DFT results

formula, system, method, remark, Ta–Si distance (4th nearest Si among the neighbors of Ta and of its original site) [Å], longitudinal spring constant between tantalum and its 4th nearest silicon atom among the neighbors of its relaxed and initial positions [eV/Å²]
4H-SiC, "tantalum substitutional on carbon, 4H structure, tantalum relaxes away from the quasi-cubic carbon site, net charge +2, 1 electron unpaired", PBEsol, "from a small supercell, whose images affect the defect strongly", 2.66, 5.2